According to HSE06 hybrid DFT, NiBe3KF9 (P-6c2, hexagonal) has a theoretical energy gap of 6.80 eV.